Computed values

## ZnPd₁₄Hf (space group P4/mmm)
r2SCAN results
permittivity at 633 nm (ε1): -10
permittivity at 633 nm (ε2): 21

## FeCu₂Rb₃Cl₉ (space group C2/m)
r²SCAN+U results
volume: 24.4 Å³ per atom